DFT results

PW91 gives alpha-BiI (started as C2/m (form 2)) (remark: doubtful: it includes the strain energy of another functional's geometry) an E − E(C2/m, form 1) of 4.73 meV/atom.